Simulation summary

Calculations on tetragonal lead nickel vanadate (PbNi2V2O8) (space group I4_1cd, #110) with r²SCAN+U, with HSE06's ε∞ yield a static εr of 14.7.
Calculations on CaCd2Se3 (space group Imm2) with Boltzmann equation in r²SCAN+rVV10 yield an off-diagonal share of the lattice thermal conductivity at 300 K from r2SCAN Boltzmann transport of 4.46 %, a κL,max/κL,min at 300 K (r2SCAN, BTE) of 1.76, a minimum over directions of the lattice thermal conductivity κl at 300 K from r2SCAN Boltzmann transport of 1.67 W/m-K, a r2SCAN BTE mode-averaged phonon linewidth normalized by frequency at 300 K of 2.82 % and an average lattice thermal conductivity at 300 K from the Boltzmann transport equation with r2SCAN of 2.15 W/m-K.
With r²SCAN+DMFT at 600 K with a fixed double counting, paramagnetic, from the conductivity under 0.5 eV, we obtain for orthorhombic Mn2FeSn3 (space group Cmmm, #65) a plasma energy from the DMFT conductivity integrated up to 0.5 eV of 3.19 eV.
With r²SCAN, we obtain for monoclinic Ir4Si5 (space group P2_1/m, #11) a current spin polarization P (majority minus minority) of 0.00 %, a minimum plasma energy ħω_p over all directions of 2.10 eV, a largest principal plasma frequency of 5.06 eV, a ρλ of 29.1 10⁻¹⁶ Ω m², a product of bulk resistivity and mean free path along the most favourable axis of 14.6 10⁻¹⁶ Ω m² and a (ρλ)_max (worst axis) of 74.9 10⁻¹⁶ Ω m².
Calculations on the (213) surface of Nb5Si3 (space group I4/mcm) with r²SCAN yield a work function Φ of 4.13 eV.
With HSE06, we obtain for Y3ScO6 (space group Ia-3) a theoretical smallest direct band-gap energy Eg,dir of 5.40 eV, a bandgap calculated with spin–orbit coupling (SOC) of 5.39 eV, a theoretical density of 4.81 g/cm³ and a decomposition energy ΔEd (compound minus competing phases) of 28 meV atom⁻¹.
With HSE06, on the structure from r²SCAN+U, we obtain for rhombohedral BaBi3Fe3TiO12 (space group R3, #146) an electronic contribution to the dielectric constant of 5.81.
Calculations on orthorhombic CuSbS (space group Pnma, #62) with r²SCAN yield an e-ph coupling parameter for 0.1 doped holes per atom using the r²SCAN functional of 0.21, a r2SCAN logarithmically averaged phonon energy ħω_log at a doping of 0.1 holes per atom of 10.9 meV, an anisotropic Tc at a doping of 0.1 holes per atom (r2SCAN) of 0.0 K and a superconducting Tc at 0.1 holes/atom (r2SCAN) of 0.0 K.
Calculations on tetragonal TiPt2 (space group I4/mmm, #139) with r²SCAN yield an average volume per atom of 15.6 A^3/atom.
Calculations on Cd2Mn3O8 (space group C2/m) with r²SCAN+U yield a theoretical density of 5.86 g/cm³ and a decomposition energy ΔEd (compound minus competing phases) of -42 meV atom⁻¹.
Calculations on tetragonal AgZn2InTe4 (space group I-42m, #121) with HSE06 yield a theoretical smallest direct band-gap energy Eg,dir of 1.47 eV.
With r²SCAN+rVV10, we obtain for monoclinic DySnO3Cl (space group C2/m, #12) a theoretical density of 6.33 g/cm³ and a decomposition energy ΔEd (compound minus competing phases) of 46 meV atom⁻¹.
Calculations on triclinic Ta2S9 (space group P-1, #2) with phonons at Γ and the response to a field (r²SCAN+rVV10) yield a static dielectric constant used in AMSET of 7.4 and an effective POP energy of 22 meV.
Calculations on the (101) surface of CrAl7 (space group Cmmm) with r²SCAN yield a specific surface energy of 0.96 J/m2.
Calculations on monoclinic Ca2BiF (space group P2_1/c, #14) with r²SCAN+rVV10 yield a theoretical density of 4.93 g/cm³, a decomposition energy ΔEd (compound minus competing phases) of 18 meV atom⁻¹ and an energy of cohesion of 4.23 eV atom⁻¹.
Calculations on TbCu4Hg (space group F-43m) with r²SCAN yield a formation energy per atom of -0.26 eV atom⁻¹.